First-principles data

| crystal | system | theory | remark | out-of-plane electric field in the film (negative when opposite to the polarization) [MV/cm] |
|---|---|---|---|---|
| slab of Pca2_1 Hf₀.₅Zr₀.₅O₂(001) in contact on both sides with the Si face of short-circuited CoSi₂(001) electrodes | 10 cation planes thick, ordered alloy, fluorite-type CoSi2 strained to fit the film, abrupt single-domain model, polarization counted from cubic fluorite | PBEsol on r²SCAN+rVV10 geometries | not checked against measurements; the electrode is strained by up to 5.1% | 0.1 |
| shorted metal-ferroelectric-metal structure of Pca2_1 Hf₀.₅Zr₀.₅O₂(001) with N-terminated TiN(111) as top and bottom electrodes | 8 cation planes thick, ordered alloy, rock-salt TiN strained to fit the film, abrupt single-domain model, polarization counted from cubic fluorite, with 1/2 H added for each outermost cation at its top interface, polarized toward the top interface | TASK on r²SCAN+rVV10 geometries | not checked against measurements; an electrode reconstructed | 7.5 |
| ferroelectric orthorhombic (Pca2_1) Hf₀.₅Zr₀.₅O₂(111) sandwiched between short-circuited Rh(111) electrodes | 6 cation planes thick, ordered alloy, fcc Rh strained to fit the film, abrupt single-domain model, polarization counted from cubic fluorite, with 1 O removed for each outermost cation at its top interface, polarized away from the top interface | RPBE on r²SCAN+rVV10 geometries | not checked against measurements | 2.7 |
| polar Pca2_1 Hf₀.₅Zr₀.₅O₂(001) slab between the (110) faces of two molybdenum electrodes shorted together | 8 cation planes thick, ordered alloy, bcc Mo strained to fit the film, abrupt single-domain model, polarization counted from cubic fluorite, with 1/6 O removed for each outermost cation at its top interface, polarized toward the top interface | RPBE on r²SCAN+rVV10 geometries | not checked against measurements | 0.3 |